{"compound": "galena (lead sulfide)", "space_group": "Fm-3m", "system": "[111] axis strained uniaxially by +2.4%", "method": "PBE", "calculated minimum direct band gap [eV]": 0.496, "experimental value": "unstrained PbS (rocksalt, Fm-3m): smallest direct gap 0.41 eV (300 K)"}
{"compound": "rhombohedral aluminum carbide", "system": "(0001) plane strained biaxially by +3%, remaining dimensions unchanged", "method": "r2SCAN", "remark": "doubtful", "average electron effective mass [m_0]": 0.33}
{"compound": "CsPbBrCl2", "space_group": "P4/mmm", "method": "PBEsol", "Debye characteristic temperature from elastic data [K]": 148.4}
{"compound": "LuRe2SiC", "space_group": "Cmcm", "method": "PBEsol", "remark": "doubtful: it includes the strain energy of another functional's geometry", "enthalpy of formation [eV atom⁻¹]": -0.43}
{"compound": "Hf2Zr2Se4Te3S", "system": "sheet, +2% uniaxial strain along a shortest lattice vector", "method": "rSCAN", "strain energy [meV atom⁻¹]": 3.143, "2D uniaxial stress σ (positive in tension) [N/m]": 1.179}
{"compound": "ScGa4AlN6", "space_group": "P3m1", "method": "PBE", "average electron effective mass [m_0]": 0.21}
{"compound": "In2GaP3", "space_group": "Cc", "method": "PBE0", "calculated energy gap [eV]": 2.65}
{"compound": "InGaAl2O6", "space_group": "R3", "system": "+0.8% biaxial strain in the (0001) plane", "method": "PBE", "mean atomic volume [Å³/atom]": 10.1}